DFT results

compound; symmetry; case; theory; result
Cs3Ni2ZnF9; P63/mmc; -; r2SCAN; calculated E_CBM − E_VBM over the mesh k-points only (may exceed the true Eg, taken as 0 if below 0.1 eV) 3.07 eV
InCrO3; Pna21; magnetic moments reversed on every other (010) plane; PBE+U; calculated Eg^dir 2.138 eV
SnGeSi2O8; Pmmm; -; r2SCAN; effective mass of electrons 0.32 m_0
TiSi3O8; Pmm2; -; HSE06; calculated Eg^dir 3.490 eV
W3MoS2Se6; P3m1; -2% uniaxial strain along [1-100]; PBE+D3(BJ); "a 3.202 angstrom; length of lattice vector c 25.29 angstrom; ρ_calc 8.665 g/cc; average nearest-neighbor distance 2.478 angstrom; shortest W–neighbor distance in the first coordination shell 2.404 angstrom; maximum first-shell bond length around tungsten 2.538 angstrom"
Ti2ZrNbSi4; Pm; -; PBE; volume 15.7 Å³ per atom
Au2Se2Te; -; sheet; PBE; "average nearest-neighbor distance 2.689 angstrom; out-of-plane distance between the outermost atoms 6.088 angstrom; a 3.922 angstrom; ⟨d⟩ from the Au site to its 6 NNs 2.732 angstrom"
PdCd3; Pm-3m; -; PET-OMat-S (machine-learned potential); volume 19.3 Å³ per atom